1. Pd₂PbBi (space group Cmc2₁), r2SCAN structure, axes b < a < c: PBEsol ballistic-limit conductance per cross-sectional area, current crossing the (111) plane 0.395 ×10¹⁵ S/m²
2. CaPt₅ (space group P6/mmm): HSE06 (remark: not checked against measurements) ballistic-limit conductance per cross-sectional area, current crossing the (0001) plane 0.743 ×10¹⁵ S/m², ballistic-limit conductance per cross-sectional area, current crossing the (101̄0) plane 0.524 ×10¹⁵ S/m², ballistic-limit conductance per cross-sectional area, current crossing the (112̄0) plane 0.536 ×10¹⁵ S/m², ballistic-limit conductance per cross-sectional area, current crossing the (101̄1) plane 0.724 ×10¹⁵ S/m², orientation-averaged ballistic conductance per unit area 0.657 ×10¹⁵ S/m²
3. TlS (space group R3̄m), r2SCAN structure: r²SCAN with spin–orbit coupling (remark: without dispersion, so weakly bound layers or chains may lie too far apart; its Fermi surface is small, so slight doping could change this greatly; it has a gap, or nearly one, in some functional, so may be no metal) ballistic-limit conductance per cross-sectional area, current crossing the (0001) plane 0.0406 ×10¹⁵ S/m², ballistic-limit conductance per cross-sectional area, current crossing the (101̄0) plane 0.0181 ×10¹⁵ S/m², ballistic-limit conductance per cross-sectional area, current crossing the (112̄0) plane 0.0178 ×10¹⁵ S/m², ballistic-limit conductance per cross-sectional area, current crossing the (101̄1) plane 0.0187 ×10¹⁵ S/m²
4. AgAuZn₂ (space group Fm3̄m): LAK (remark: not checked against measurements) ballistic-limit conductance per cross-sectional area, current crossing the (001) plane 0.877 ×10¹⁵ S/m², ballistic-limit conductance per cross-sectional area, current crossing the (110) plane 0.857 ×10¹⁵ S/m², ballistic-limit conductance per cross-sectional area, current crossing the (111) plane 0.888 ×10¹⁵ S/m², orientation-averaged ballistic conductance per unit area 0.872 ×10¹⁵ S/m²
5. TaH₂ (space group Fm3̄m), r2SCAN structure: r²SCAN ballistic-limit conductance per cross-sectional area, current crossing the (001) plane 1.05 ×10¹⁵ S/m², ballistic-limit conductance per cross-sectional area, current crossing the (110) plane 1.01 ×10¹⁵ S/m², ballistic-limit conductance per cross-sectional area, current crossing the (111) plane 1.02 ×10¹⁵ S/m²
6. BaOs₄Sb₁₂ (space group Im3̄), r2SCAN structure: PBEsol ballistic-limit conductance per cross-sectional area, current crossing the (001) plane 0.220 ×10¹⁵ S/m², ballistic-limit conductance per cross-sectional area, current crossing the (110) plane 0.227 ×10¹⁵ S/m², ballistic-limit conductance per cross-sectional area, current crossing the (111) plane 0.230 ×10¹⁵ S/m²
7. Li₂PtGa (space group F4̄3m): PBEsol (remark: not checked against measurements) ballistic-limit conductance per cross-sectional area, current crossing the (001) plane 0.911 ×10¹⁵ S/m², ballistic-limit conductance per cross-sectional area, current crossing the (110) plane 0.865 ×10¹⁵ S/m², ballistic-limit conductance per cross-sectional area, current crossing the (111) plane 0.858 ×10¹⁵ S/m², orientation-averaged ballistic conductance per unit area 0.879 ×10¹⁵ S/m²
8. SrAlSi (space group P6̄m2), r2SCAN structure: LAK ballistic-limit conductance per cross-sectional area, current crossing the (0001) plane 0.276 ×10¹⁵ S/m², ballistic-limit conductance per cross-sectional area, current crossing the (101̄0) plane 0.399 ×10¹⁵ S/m², ballistic-limit conductance per cross-sectional area, current crossing the (112̄0) plane 0.395 ×10¹⁵ S/m², ballistic-limit conductance per cross-sectional area, current crossing the (101̄1) plane 0.365 ×10¹⁵ S/m²
9. Lu₅Si₃ (space group P6₃/mcm), r2SCAN structure: HSE06 ballistic-limit conductance per cross-sectional area, current crossing the (0001) plane 0.228 ×10¹⁵ S/m², ballistic-limit conductance per cross-sectional area, current crossing the (101̄0) plane 0.190 ×10¹⁵ S/m², ballistic-limit conductance per cross-sectional area, current crossing the (112̄0) plane 0.191 ×10¹⁵ S/m², ballistic-limit conductance per cross-sectional area, current crossing the (101̄1) plane 0.219 ×10¹⁵ S/m²
10. W₂N (space group I4₁/amd): PBEsol (remark: not checked against measurements; the lattice has imaginary phonons at 295 K in one or more functionals) ballistic-limit conductance per cross-sectional area, current crossing the (001) plane 0.820 ×10¹⁵ S/m², ballistic-limit conductance per cross-sectional area, current crossing the (100) plane 0.944 ×10¹⁵ S/m², ballistic-limit conductance per cross-sectional area, current crossing the (110) plane 0.938 ×10¹⁵ S/m², ballistic-limit conductance per cross-sectional area, current crossing the (101) plane 0.938 ×10¹⁵ S/m², ballistic-limit conductance per cross-sectional area, current crossing the (111) plane 0.940 ×10¹⁵ S/m², orientation-averaged ballistic conductance per unit area 0.922 ×10¹⁵ S/m²
11. LaZn₂Al₂ (space group I4/mmm), r2SCAN structure: r²SCAN ballistic-limit conductance per cross-sectional area, current crossing the (001) plane 0.357 ×10¹⁵ S/m², ballistic-limit conductance per cross-sectional area, current crossing the (100) plane 0.477 ×10¹⁵ S/m², ballistic-limit conductance per cross-sectional area, current crossing the (110) plane 0.445 ×10¹⁵ S/m², ballistic-limit conductance per cross-sectional area, current crossing the (101) plane 0.470 ×10¹⁵ S/m², ballistic-limit conductance per cross-sectional area, current crossing the (111) plane 0.442 ×10¹⁵ S/m²
12. Ti2SnC MAX phase (space group P63/mmc): r²SCAN (remark: not checked against measurements) ballistic-limit conductance per cross-sectional area, current crossing the (0001) plane 0.322 ×10¹⁵ S/m², ballistic-limit conductance per cross-sectional area, current crossing the (101̄0) plane 0.639 ×10¹⁵ S/m², ballistic-limit conductance per cross-sectional area, current crossing the (112̄0) plane 0.640 ×10¹⁵ S/m², ballistic-limit conductance per cross-sectional area, current crossing the (101̄1) plane 0.642 ×10¹⁵ S/m², orientation-averaged ballistic conductance per unit area 0.572 ×10¹⁵ S/m²
13. Lu₄Ru₇Ge₆ (space group Im3̄m), r2SCAN structure: r²SCAN ballistic-limit conductance per cross-sectional area, current crossing the (001) plane 0.297 ×10¹⁵ S/m², ballistic-limit conductance per cross-sectional area, current crossing the (110) plane 0.302 ×10¹⁵ S/m², ballistic-limit conductance per cross-sectional area, current crossing the (111) plane 0.304 ×10¹⁵ S/m²
14. LaRh₂P₂ (space group P4/nmm), r2SCAN structure: r²SCAN with spin–orbit coupling ballistic-limit conductance per cross-sectional area, current crossing the (001) plane 0.257 ×10¹⁵ S/m², ballistic-limit conductance per cross-sectional area, current crossing the (100) plane 0.449 ×10¹⁵ S/m², ballistic-limit conductance per cross-sectional area, current crossing the (110) plane 0.435 ×10¹⁵ S/m², ballistic-limit conductance per cross-sectional area, current crossing the (101) plane 0.427 ×10¹⁵ S/m², ballistic-limit conductance per cross-sectional area, current crossing the (111) plane 0.421 ×10¹⁵ S/m²
15. LaMgAg (space group P6̄2m), r2SCAN structure: LAK ballistic-limit conductance per cross-sectional area, current crossing the (0001) plane 0.576 ×10¹⁵ S/m², ballistic-limit conductance per cross-sectional area, current crossing the (101̄0) plane 0.361 ×10¹⁵ S/m², ballistic-limit conductance per cross-sectional area, current crossing the (112̄0) plane 0.365 ×10¹⁵ S/m², ballistic-limit conductance per cross-sectional area, current crossing the (101̄1) plane 0.537 ×10¹⁵ S/m²
16. TlCu₄Se₃ (space group P4/mmm), r2SCAN structure: PBEsol ballistic-limit conductance per cross-sectional area, current crossing the (001) plane 0.116 ×10¹⁵ S/m², ballistic-limit conductance per cross-sectional area, current crossing the (100) plane 0.297 ×10¹⁵ S/m², ballistic-limit conductance per cross-sectional area, current crossing the (110) plane 0.295 ×10¹⁵ S/m², ballistic-limit conductance per cross-sectional area, current crossing the (101) plane 0.283 ×10¹⁵ S/m², ballistic-limit conductance per cross-sectional area, current crossing the (111) plane 0.287 ×10¹⁵ S/m²
17. LiCo6Ge6 (space group P6/mmm), r2SCAN structure: PBEsol ballistic-limit conductance per cross-sectional area, current crossing the (0001) plane 0.795 ×10¹⁵ S/m², ballistic-limit conductance per cross-sectional area, current crossing the (101̄0) plane 0.273 ×10¹⁵ S/m², ballistic-limit conductance per cross-sectional area, current crossing the (112̄0) plane 0.275 ×10¹⁵ S/m², ballistic-limit conductance per cross-sectional area, current crossing the (101̄1) plane 0.483 ×10¹⁵ S/m²
18. LaNiSn (space group Pnma), r2SCAN structure, axes b < c < a: LAK ballistic-limit conductance per cross-sectional area, current crossing the (001) plane 0.253 ×10¹⁵ S/m², ballistic-limit conductance per cross-sectional area, current crossing the (100) plane 0.351 ×10¹⁵ S/m², ballistic-limit conductance per cross-sectional area, current crossing the (010) plane 0.350 ×10¹⁵ S/m², ballistic-limit conductance per cross-sectional area, current crossing the (110) plane 0.340 ×10¹⁵ S/m², ballistic-limit conductance per cross-sectional area, current crossing the (101) plane 0.313 ×10¹⁵ S/m², ballistic-limit conductance per cross-sectional area, current crossing the (011) plane 0.317 ×10¹⁵ S/m²
19. LaAuAl (space group Pnma), r2SCAN structure, axes b < c < a: LAK ballistic-limit conductance per cross-sectional area, current crossing the (001) plane 0.365 ×10¹⁵ S/m², ballistic-limit conductance per cross-sectional area, current crossing the (100) plane 0.427 ×10¹⁵ S/m², ballistic-limit conductance per cross-sectional area, current crossing the (010) plane 0.437 ×10¹⁵ S/m², ballistic-limit conductance per cross-sectional area, current crossing the (110) plane 0.431 ×10¹⁵ S/m², ballistic-limit conductance per cross-sectional area, current crossing the (101) plane 0.415 ×10¹⁵ S/m², ballistic-limit conductance per cross-sectional area, current crossing the (011) plane 0.416 ×10¹⁵ S/m²
20. LaMg3 (space group Fm-3m), r2SCAN structure: LAK ballistic-limit conductance per cross-sectional area, current crossing the (001) plane 0.399 ×10¹⁵ S/m², ballistic-limit conductance per cross-sectional area, current crossing the (110) plane 0.422 ×10¹⁵ S/m², ballistic-limit conductance per cross-sectional area, current crossing the (111) plane 0.433 ×10¹⁵ S/m²
21. TiPt₈ (space group I4/mmm): r²SCAN with spin–orbit coupling (remark: not checked against measurements) ballistic-limit conductance per cross-sectional area, current crossing the (001) plane 0.892 ×10¹⁵ S/m², ballistic-limit conductance per cross-sectional area, current crossing the (100) plane 0.806 ×10¹⁵ S/m², ballistic-limit conductance per cross-sectional area, current crossing the (110) plane 0.788 ×10¹⁵ S/m², ballistic-limit conductance per cross-sectional area, current crossing the (101) plane 0.883 ×10¹⁵ S/m², ballistic-limit conductance per cross-sectional area, current crossing the (111) plane 0.873 ×10¹⁵ S/m², orientation-averaged ballistic conductance per unit area 0.842 ×10¹⁵ S/m²
22. TaNiTe₂ (space group Pmna), r2SCAN structure, axes c < b < a: r²SCAN with spin–orbit coupling (remark: without dispersion, so weakly bound layers or chains may lie too far apart) ballistic-limit conductance per cross-sectional area, current crossing the (111) plane 0.211 ×10¹⁵ S/m²
23. CuBi (space group Pmma), r2SCAN structure, axes b < a < c: LAK (remark: without dispersion, so weakly bound layers or chains may lie too far apart) ballistic-limit conductance per cross-sectional area, current crossing the (001) plane 0.120 ×10¹⁵ S/m², ballistic-limit conductance per cross-sectional area, current crossing the (100) plane 0.517 ×10¹⁵ S/m², ballistic-limit conductance per cross-sectional area, current crossing the (010) plane 0.425 ×10¹⁵ S/m², ballistic-limit conductance per cross-sectional area, current crossing the (110) plane 0.458 ×10¹⁵ S/m², ballistic-limit conductance per cross-sectional area, current crossing the (101) plane 0.449 ×10¹⁵ S/m², ballistic-limit conductance per cross-sectional area, current crossing the (011) plane 0.388 ×10¹⁵ S/m²
24. RbAgF3 (space group I4/mcm), r2SCAN structure: r²SCAN with spin–orbit coupling ballistic-limit conductance per cross-sectional area, current crossing the (001) plane 0.269 ×10¹⁵ S/m², ballistic-limit conductance per cross-sectional area, current crossing the (100) plane 0.192 ×10¹⁵ S/m², ballistic-limit conductance per cross-sectional area, current crossing the (110) plane 0.177 ×10¹⁵ S/m², ballistic-limit conductance per cross-sectional area, current crossing the (101) plane 0.231 ×10¹⁵ S/m², ballistic-limit conductance per cross-sectional area, current crossing the (111) plane 0.217 ×10¹⁵ S/m²
25. La₃Pt₂ (space group R3̄), r2SCAN structure: r²SCAN with spin–orbit coupling ballistic-limit conductance per cross-sectional area, current crossing the (0001) plane 0.220 ×10¹⁵ S/m², ballistic-limit conductance per cross-sectional area, current crossing the (101̄0) plane 0.200 ×10¹⁵ S/m², ballistic-limit conductance per cross-sectional area, current crossing the (112̄0) plane 0.202 ×10¹⁵ S/m², ballistic-limit conductance per cross-sectional area, current crossing the (101̄1) plane 0.205 ×10¹⁵ S/m²
26. LiRuSn₄ (space group I4/mcm), r2SCAN structure: HSE06 ballistic-limit conductance per cross-sectional area, current crossing the (001) plane 0.457 ×10¹⁵ S/m², ballistic-limit conductance per cross-sectional area, current crossing the (100) plane 0.282 ×10¹⁵ S/m², ballistic-limit conductance per cross-sectional area, current crossing the (110) plane 0.273 ×10¹⁵ S/m², ballistic-limit conductance per cross-sectional area, current crossing the (101) plane 0.364 ×10¹⁵ S/m², ballistic-limit conductance per cross-sectional area, current crossing the (111) plane 0.331 ×10¹⁵ S/m²
27. B20 PtAl (space group P213): TASK (remark: not checked against measurements) ballistic-limit conductance per cross-sectional area, current crossing the (001) plane 0.194 ×10¹⁵ S/m², ballistic-limit conductance per cross-sectional area, current crossing the (110) plane 0.188 ×10¹⁵ S/m², ballistic-limit conductance per cross-sectional area, current crossing the (111) plane 0.193 ×10¹⁵ S/m², orientation-averaged ballistic conductance per unit area 0.191 ×10¹⁵ S/m²
28. AuTl2 (space group I4/mcm), r2SCAN structure: r²SCAN ballistic-limit conductance per cross-sectional area, current crossing the (001) plane 0.403 ×10¹⁵ S/m², ballistic-limit conductance per cross-sectional area, current crossing the (100) plane 0.456 ×10¹⁵ S/m², ballistic-limit conductance per cross-sectional area, current crossing the (110) plane 0.459 ×10¹⁵ S/m², ballistic-limit conductance per cross-sectional area, current crossing the (101) plane 0.414 ×10¹⁵ S/m², ballistic-limit conductance per cross-sectional area, current crossing the (111) plane 0.427 ×10¹⁵ S/m²
29. Ba₂Bi (space group I4/mmm), r2SCAN structure: r²SCAN with spin–orbit coupling (remark: without dispersion, so weakly bound layers or chains may lie too far apart) ballistic-limit conductance per cross-sectional area, current crossing the (001) plane 0.0305 ×10¹⁵ S/m², ballistic-limit conductance per cross-sectional area, current crossing the (100) plane 0.155 ×10¹⁵ S/m², ballistic-limit conductance per cross-sectional area, current crossing the (110) plane 0.141 ×10¹⁵ S/m², ballistic-limit conductance per cross-sectional area, current crossing the (101) plane 0.150 ×10¹⁵ S/m², ballistic-limit conductance per cross-sectional area, current crossing the (111) plane 0.139 ×10¹⁵ S/m²
30. Ti₂Sn₃ (space group Cmce), r2SCAN structure, axes a < c < b: r²SCAN ballistic-limit conductance per cross-sectional area, current crossing the (111) plane 0.238 ×10¹⁵ S/m²
31. Heusler ScNi₂Sn (space group Fm3̄m), r2SCAN structure: r²SCAN ballistic-limit conductance per cross-sectional area, current crossing the (001) plane 0.525 ×10¹⁵ S/m², ballistic-limit conductance per cross-sectional area, current crossing the (110) plane 0.584 ×10¹⁵ S/m², ballistic-limit conductance per cross-sectional area, current crossing the (111) plane 0.612 ×10¹⁵ S/m²
32. Ca7Tl3N2 (space group Cmmm), r2SCAN structure, axes c < a < b: LAK ballistic-limit conductance per cross-sectional area, current crossing the (111) plane 0.399 ×10¹⁵ S/m²